DFT results

outward diffusion of O at the TiN(100) surface, 1.4 O atoms/nm², from its most stable site 2.15 to 4.3 Å deep to that up to 2.15 Å deep / RPBE on rescaled rev-vdW-DF2 geometries (remark: not checked against measurements) / overall electronic energy barrier (w/o ZPVE): 1.87 eV
unsupported 8-cation-layer (001) slab cleaved from ferroelectric o-ZrO2 (Pca21), polar axis c, bare, faces named by its polarization as cut / r²SCAN+rVV10 (remark: this method missed its lab check; the film left that phase as it relaxed, and what it became depends on the search) / expansion (+) or contraction (−) of the 2–3 cation layer spacing relative to bulk (numbering starts at the face the polarization points toward): 3.9 % / expansion (+) or contraction (−) of the 3–4 cation layer spacing relative to bulk (numbering starts at the face the polarization points toward): 3.4 % / expansion (+) or contraction (−) of the 4–5 cation layer spacing relative to bulk (numbering starts at the face the polarization points toward): 3.3 % / expansion (+) or contraction (−) of the 5–6 cation layer spacing relative to bulk (numbering starts at the face the polarization points toward): 3.4 %
HfZrO4 [Pc], F on O's site next to F on O's site, polar orthorhombic phase, Hf and Zr in alternate (001) planes, charge +1, spin 1/2, on the O site with 1 Hf and 2 Zr at a mean 2.11 Å and the O site with 2 Hf and 1 Zr at a mean 2.11 Å, about C1 symmetry, nucleus: Zr with 7 O at 2.03 to 2.30 Å, 3.47 Å from the atom with the most spin / PBEsol on HSE06 geometries (remark: hardly checked against measurements for such a metal; this charge is never the stable one; the orbital term is left out, and may be large; the isotropic part lacks core polarization) / ⁹¹Zr anisotropic hyperfine coupling constant b (A∥ = a + 2b): 0.65 MHz
Zn diffusion along the coincidence interface of Cu(111) with N-terminated WC-type TaN(0001), matched at 4:3 surface cells, rotated by 30°, TaN strained by -0.6% and -0.6% / RPBE (remark: the same calculation in r2SCAN missed its lab check; an idealized interface) / migration energy of the Zn–vacancy pair on Cu sites along [-101]: 0.42 eV / migration energy of the Zn–vacancy pair on Cu sites along [1-21]: 0.42 eV
O interstitial near the SiO2/4H-SiC(11-20) interface, 1.0 Å into the amorphous SiO2 from interface 2, bonded to 2 Si at charge +2, bonded to 2 Si at charge -2, Fermi level at the VBM of 4H-SiC, against O2 molecules / HSE06 (remark: one site in one model; includes a wider rearrangement of the stack; the defect moves or rebonds away from this site; its depth differs with its charge; not checked against measurements) / formation energy, charge state +2: -4.86 eV / formation energy, charge state +1: -2.92 eV
4H-carborundum, beryllium at the silicon position complexed with chlorine at the carbon position (BeSi–ClC), 4H polytype, charge -1, on the Si site with 4 C at 1.88 to 1.89 Å and the C site with 4 Si at 1.88 to 1.90 Å, atom: Be with 3 C at 1.81 Å and 1 Cl at 2.22 Å, part of the defect / r²SCAN ΔSCF (remark: such values missed their lab check, which had only other elements) / Be 1s core-level shift with respect to Be_Si in the -2 charge state: 1.17 eV
Ir(CH2CHCH2)3* dissociation to Ir(CH2CHCH2)2(CH2CHCH)* + H* on H/Ir(211) with an initial coverage of 5.5 H atoms/nm², 1.82 nm² cell / rev-vdW-DF2 (remark: this method missed its lab check on clean surfaces' barriers; the barrier may be too high, as the path starts above the reactants' lowest state; any barrier to entering the layer is left out) / transition-state energy relative to the gas-phase reactant: -3.02 eV
the aqueous cleavage of the Si-Si bond of SiH2(SiH3)-SiH3 (a cluster model of silicon) by F⁻, 4 further explicit waters, etchant at 1 mol/L, associative path / ωB97M-V/SMD//B3LYP-D4 (remark: this method missed its lab check) / Gibbs free energy of the reactant complex relative to the separated reactants at 25 °C: 28.5 kJ mol⁻¹ / activation free energy from the separated reactants to the first transition state (Si–F bond formation) at 25 °C: 62.6 kJ mol⁻¹ / Gibbs energy change from the separated reactants to the first intermediate (adduct) at 25 °C: 49.6 kJ mol⁻¹ / Gibbs energy of the second transition state relative to the separated reactants (Si-O forms and Si-Si breaks, 25 °C): 99.2 kJ/mol / relative free energy of the bond-cleaved second intermediate bearing a new group on its center (25 °C, sum of isolated reactants set to zero): 85.0 kJ mol⁻¹ / relative free energy of TS3 (2 H transfers, 25 °C, isolated reactants = 0): 102.8 kJ mol⁻¹
SrTiO3 glass, reaction Sr-O + NH3 → Sr-NH2 + H-O of one molecule with one Sr-O bond, at the bond with the lowest transition state found / r²SCAN on r²SCAN+rVV10 geometries (remark: barely checked against measurements; a learned potential made the glass; probably about 0.2 eV too low, to judge by coupled cluster on molecules; the search is unsure in glasses with a metal; the attacked bond doesn't fully break) / energy barrier relative to the most stable pre-reaction complex at the bond: 0.54 eV
Y-Mo co-doped m-Hf0.5Zr0.5O2 (P21/c), 12.5 cat% Y and 6.25 cat% Mo, stress-free, one quasi-random Hf13Zr13Y4Mo2O64 cell / r²SCAN+rVV10 (remark: not checked against measurements) / energy referenced to the polar Pca21 structure: -23.0 meV per formula unit
V_O–N complex near the a-Al2O3/1L-WSe2 interface, 1.7 Å into the amorphous Al2O3 from interface 1 / r²SCAN+rVV10 (remark: one site in one model; not checked against measurements) / passivation reaction energy (negative if exothermic) exchanging atoms with N2 molecules at a Fermi level at mid-gap of monolayer WSe2: -1.15 eV / passivation reaction energy (negative if exothermic) from NH3, releasing 3/2 H2 (Fermi level at mid-gap of monolayer WSe2): -0.15 eV
hydroxylated α-Al2O3(0001) surface with 15.3 bridging OH groups per nm², Al atom (bonded to 3 O, and to O of the surface) of intact adsorbed Al(OiPr)3, coverage 0.73 per nm² / r²SCAN ΔSCF on r²SCAN+rVV10 geometries (remark: its lab check passed, but had no case like this; its calibration, in a metal, may not carry over) / Al 2p3/2 BE (vs. E_vac of the adsorbate-free surface, one-point calibration to experiment): 78.23 eV
substitution of Si by W at the coincidence interface formed by the Si-terminated (111) surface of CoSi2 and the N-terminated (0001) surface of WC-type TaN, substituting for Si 0.9 Å from the interface plane, one solute atom per 0.86 nm², matched at 7:12 surface cells, rotated by 10.9°, TaN strained by -2.2% and -2.2% / r²SCAN (remark: not checked against measurements; an idealized interface, with no sites tried inside the TaN; a lower structure may exist; the clean interface may be only metastable) / impurity segregation energy with respect to a substitutional lattice site in bulk CoSi2 (negative if bound): -0.46 eV
reaction Ru(cymene)(chd)* + O* → Ru(cymene)* + cyclo[CH(O)CH2CH2CHCHCH]* on Ru(10-15), chd: 1,3-cyclohexadiene, cymene: p-cymene / optB88-vdW//rev-vdW-DF2 (remark: the same calculation in rev-vdW-DF2 missed its lab check; an adsorbate's ring lies on the surface, and has nearly left its metal; the barrier may be far too high, as the path may not begin at the reactant's lowest pose; only an estimate, as no saddle converged) / activation energy Ea (reference: reactants adsorbed separately): 1.45 eV
low quartz (silicon dioxide), magnesium at the silicon position complexed with sulfur at the oxygen position (MgSi–SO), charge -1, spin 1/2, about C1 symmetry, nucleus: S with 1 Si at 2.08 Å and 1 Mg at 2.53 Å, part of the defect and with the most spin / HSE06 (remark: the sign means little, as η is near 1) / ³³S nuclear quadrupole coupling constant: -37.9 MHz / ηQ: 0.95
reaction Zr(CH3NCH2)(N(CH3)2)* → Zr(N(CH3)2)* + CH3NCH2* on Al-terminated D023-ZrAl3(110) / r²SCAN+rVV10//rev-vdW-DF2 (remark: the same calculation in rev-vdW-DF2 missed its lab check) / activation barrier relative to the adsorbed reactant: 1.62 eV
orthorhombic antimony(III) selenide, molybdenum interstitial (Mo_i) / DD-RSH-CAM (remark: a lower state may be missing; a charge may not be stable; a further charge may be stable; this method missed its lab check) / maximum stable charge state, q_max: 5 e / lower end of the stable charge-state range: -4 e
titanium monocarbide (TiC) [Fm-3m, No. 225], one Cl atom captured by the Ti monovacancy / r²SCAN (remark: not checked against measurements; the lowest interstitial has a host atom off its site, which may take a high barrier to reach; the lone vacancy reconstructs, with host C displaced off the lattice sites) / log₁₀(N_vac/N_host) for a trapped Cl fraction of 0.5 at T = 100 °C: -56.1 / log₁₀(N_vac/N_host) for a trapped Cl fraction of 0.5 at T = 400 °C: -30.6 / log₁₀(N_vac/N_host) for a trapped Cl fraction of 0.5 at T = 800 °C: -18.8
initially bare amorphous InGaZnO4, then modified (added HCl: 6.0 per nm²), recoil ejection of Cl from the surface, kick along the outward normal to the Cl atom, which has 1 Cl-Zn bond to the surface and lies 0.59 Å below the highest atom, 1.16 nm² cell at 0 K, one trajectory after a recoil of 5.093 eV / r²SCAN molecular dynamics (remark: a learned potential made the glass) / ΔE_pot at 101.8 fs: 3.65 eV
cation-deficient rocksalt ZnO with 2.08% Sn and 2.08% compensating vacancies on the cation sublattice, stress-free, one quasi-random Zn46SnO48 cell / r²SCAN+rVV10 / effective coordination number around Zn: 5.9 / d_mean(Zn), bond length: 2.126 Å / effective coordination number around Sn: 6.0 / d_mean(Sn), bond length: 2.057 Å / effective coordination number around O: 5.8 / d_mean(O), bond length: 2.125 Å
TiSi2 [Cmcm], Sc on Si's site, the lowest of the inequivalent sites / PBEsol on r²SCAN geometries (remark: not checked against measurements) / Sc impurity formation energy, referenced to bulk Sc and bulk Si: 0.82 eV
oxidation of the Si-H bond of Si(GeH3)3-H (SiGe cluster model) by peracetic acid(aq) with HF(aq), 3 further explicit waters, etchant at 1 mol/L, its parts already together, one-step oxidation / ωB97M-V/SMD//B3LYP-D4 (remark: this method missed its lab check) / gas-phase electronic energy component of the Gibbs free energy of activation at 25 °C: 92.8 kJ mol⁻¹ / contribution of implicit solvation to the free energy of activation at 25 °C: -2.3 kJ mol⁻¹ / ZPE part of the Gibbs barrier (25 °C): -7.1 kJ mol⁻¹ / thermal enthalpy contribution to the Gibbs free energy of activation at 25 °C: 0.8 kJ mol⁻¹ / −TΔS contribution to ΔG‡ at 25 °C: 55.3 kJ mol⁻¹
defective monoclinic ZrO2 (P21/c) containing non-charge-compensated O vacancies, 1.56% of O sites, clamped to the polar phase's (001) plane at +2% biaxial strain, in its own lowest orientation, Zr32O63 cell / LDA (remark: not checked against measurements) / ΔE relative to the polar Pca2_1 film: -63.6 meV per formula unit
carbon (C) [Fd-3m, No. 227], aluminum on a lattice site complexed with magnesium on a lattice site (AlC–MgC), charge 0, spin 1/2, about Cs symmetry, nucleus: C with 4 C at 1.50 to 1.56 Å, 1.5 Å from the atom with the most spin, mean of 2 alike / PBEsol on HSE06 geometries / ¹³C Fermi contact term a: -3.17 MHz / anisotropic ¹³C HFC A_aniso (A∥ = A_iso + 2A_aniso): 1.42 MHz / spin-up minus spin-down electron count in the atom's Voronoi cell: 0.007 electrons
the gas-phase ligand exchange Ni(acac)2 + AlH(CH3)2 → NiH(acac) + Al(acac)(CH3)2, acac: acetylacetonate / transition-state theory with Eckart tunneling on PW6B95-D3(BJ)//ωB97X-D3(BJ) (remark: not checked against measurements; in ωB97M-V at 300 °C it's limited by collisions, so only an upper bound; a ground state's spin is unsure; overstated, as the saddle lies below the reactants; a second search found a slower path, over a saddle) / log₁₀[k∞(100 °C)/(cm³ molec⁻¹ s⁻¹)]: -9.5 / log₁₀[k∞(200 °C)/(cm³ molec⁻¹ s⁻¹)]: -9.4 / log₁₀[k∞(300 °C)/(cm³ molec⁻¹ s⁻¹)]: -9.4 / log₁₀[k∞(400 °C)/(cm³ molec⁻¹ s⁻¹)]: -9.4
amorphous oxide of Ga and Zn in the atomic ratio 5:1, O atom (bonded to 3 Ga; 2.65 Å from the defect) at an O vacancy holding one H (charge +1; as H on metal; the missing O was bonded to 3 Ga and 1 Zn; nearest metals Ga at 1.7 Å, Ga at 2.1 Å, Ga at 2.3 Å, Zn at 2.8 Å and Ga at 3.5 Å) / r²SCAN (remark: not checked against measurements; a learned potential made the glass; without the cell's charged background, about 0.2 eV higher per unit of positive charge; with the core hole its sign may differ) / initial-state contribution to the O 1s binding energy shift from the average over O atoms in the defect-free film: 0.19 eV / O 1s BE shift (initial state only, same atom, defective minus pristine): 0.40 eV
cubic Y2O3 [Ia-3], Al on Y's site next to a vacancy of O, charge +1, spin 1/2, on the Y site with 6 O at a mean 2.28 Å, about C1 symmetry, nucleus: Y with 5 O at 2.21 to 2.37 Å, with the most spin / HSE06 (remark: hardly checked against measurements for such a metal; the orbital term is left out, and may be large; the isotropic part lacks core polarization) / ⁸⁹Y isotropic hyperfine coupling constant: -84.7 MHz / ⁸⁹Y dipolar hyperfine coupling constant T (A∥ = A_iso + 2T): -5.96 MHz
Ga2O3 in the amorphous phase, Ga atom (bonded to 4 O; 3.97 Å from the defect) at an O vacancy (charge +2; the missing O was bonded to 2 Ga; nearest metals Ga at 2.5 Å, Ga at 2.9 Å, Ga at 3.2 Å, Ga at 3.4 Å and Ga at 3.6 Å) / r²SCAN (remark: not checked against measurements; a learned potential made the glass; includes a lasting rearrangement of the glass; without the cell's charged background, about 0.2 eV higher per unit of positive charge; with the core hole its sign may differ) / initial-state contribution to the Ga 1s binding energy shift from the average over Ga atoms in the defect-free film: 0.02 eV / Ga 1s BE shift (initial state only, same atom, defective minus pristine): -0.04 eV
magnesia (MgO) [Fm-3m, No. 225], lithium at the magnesium position complexed with sodium at the magnesium position (LiMg–NaMg), charge 0, spin 1, about C2v symmetry, nucleus: Mg with 6 O at 2.07 to 2.15 Å, 2.15 Å from the atom with the most spin, mean of 4 alike / DD-PBE0 on HSE06 geometries (remark: HSE06, which gave the structure, may spread the hole too far) / e²qQ/h for ²⁵Mg: 3.95 MHz / spin-up minus spin-down electron count in the atom's Voronoi cell: -0.006 electrons
fluorinated (-111) surface of monoclinic HfO2 with 18.3 fluorine atoms per square nanometer, one impact of a neutral 5 eV Cl atom, incident along the normal, aimed at a point 0.1 Å from the highest Hf atom, on a line that passes 0.54 Å from F 1.8 Å above the top and 0.10 Å from Hf at the top, slab at 0 K, at the moment of the greatest force on the projectile / RPBE on r²SCAN geometries (remark: not checked against measurements; one trajectory, not a mean) / potential energy V (zero for the slab at rest with the projectile far away): 2.39 eV
Si(100) 2×1 with both atoms of every dimer bearing one Cl, etch step (*Ge)2(*SiCl)SiCl + Cl(g) → (*Ge)(*SiCl)SiCl2 + *Ge• (Cl• breaking the Si-Ge back bond, from the Si side; Ge in place of two of the site's Si neighbours), 1.18 nm² cell / RPBE//r²SCAN+rVV10 (remark: not checked against measurements; without the halogen atom's spin-orbit coupling) / ΔE_ads before reaction (negative if bound): -0.13 eV
an O vacancy with added 2 F near the interface of amorphous La2O3 on amorphous SiO2, 0.5 Å into the amorphous La2O3 from interface 1 / HSE06 (remark: one site in one model; not checked against measurements) / binding energy of 2 F relative to free atoms (positive = bound), in charge state 0 before and after: 11.57 eV / binding energy of 2 F relative to free atoms (positive = bound), with the Fermi level at midgap of amorphous La2O3: 11.57 eV / Eb relative to 2 free F atoms (positive if bound), EF at the CBM of a-La2O3: 13.77 eV